First-principles data

LuVB2O6 (R-3), temperature: 300, grain: 50, mass of: Lu, mass: 88.9 by Boltzmann equation in PET-OMat, on a structure that the potential relaxed and DFT didn't, with Lu's mass set to 88.9 (remark: without scattering by spins) -> κ_ph,b (300 K, BTE with an ML potential, modified mass for one atomic species) 10.89 W/m·K, κ_lat,c (300 K, BTE, ML potential, mass substitution on one element) 10.17 W/m·K, average lattice thermal conductivity at room temperature for a grain size of 50 nm (BTE, machine-learning potential, atomic mass of one element changed) 5.98 W/m·K
wurtzite InN (P63mc), temperature: 300, mass of: N, mass: 1.0 by Boltzmann equation in PET-MAD, on a structure that the potential relaxed and DFT didn't, with N's mass set to 1 (remark: without scattering by electrons) -> κ_ph,b (300 K, BTE with an ML potential, modified mass for one atomic species) 122.06 W/m·K, κ_lat,c (300 K, BTE, ML potential, mass substitution on one element) 149.67 W/m·K